DFT results

| formula | space group | system | method | remark | result |
|---|---|---|---|---|---|
| FeMnSi$_2$ | P2$_1$ | neutral H interstitial (H$_{\mathrm{i}}$), 32-atom cell | DFT-r2SCAN | - | largest shift of a host atom 0.087 Å |
| Pb$_2$As$_3$O$_6$Br | P2$_1$/m | substitutional Sn impurity at the As site (Sn$_{\mathrm{As}}$) (site 1 of 3), 1 in 12 | DFT-PBEsol | doubtful: differences from other cells or methods may come from unequal k-meshes, smearings or other settings | largest spin moment on one atom 0.124 μB |
| Ir$_2$Y$_3$Mg | P4/mmm | (110) surface plane, 9.8 Å film | DFT-r2SCAN | - | density of states within about 0.2 eV of the Fermi level 0.675 states/eV per atom |
| In$_3$S$_4$ | I4$_1$/amd | substitutional Ni impurity at the In site (Ni$_{\mathrm{In}}$) (6-fold site), 1 in 12 | DFT-r2SCAN | doubtful | net spin moment of the cell 1.399 μB; largest spin moment on one atom 1.176 μB |